Simulation summary

- 4H-silicon carbide, N_C–C_Si center, 4H polytype, charge 0, spin 1/2, on the hexagonal site of C and the quasi-cubic site of Si, about Cs symmetry: HSE06 total carbon spin population 0.74 electrons, total nitrogen spin population 0.02 electrons, total silicon spin population 0.24 electrons